At the HSE06 on r2SCAN geometries level, an O atom (bonded to 2 Ga and 2 Zn; 2.31 Å from the defect) at an O vacancy (charge +2; the missing O was bonded to 2 In, 1 Ga and 1 Zn; nearest metals In at 2.3 Å, In at 2.3 Å, Ga at 2.3 Å, Zn at 2.4 Å and Ga at 3.6 Å) in non-crystalline In–Ga–Zn oxide with [In]:[Ga]:[Zn] = 3:2:1 (remark: such values missed their lab check; a learned potential made the glass; includes a lasting rearrangement of the glass) shows a ¹⁷O quadrupolar coupling constant C_Q of -2.01 MHz.

At the DFT-r2SCAN level, an O atom (bonded to 1 In and 3 Zn; 3.09 Å from the defect) at two interstitial H from a split H2 (charge 0; as one H on metal and a hydroxyl; the metals nearest to either H are Zn at 1.7 Å, Zn at 1.8 Å, In at 2.7 Å, Zn at 2.7 Å and Zn at 2.7 Å) in non-crystalline In–Ga–Zn oxide with [In]:[Ga]:[Zn] = 5:1:6 (remark: such values missed their lab check; a learned potential made the glass; the sign means little, as η is near 1) shows a ¹⁷O quadrupolar coupling constant C_Q of 2.81 MHz and an asymmetry parameter η of the electric field gradient tensor of 0.97.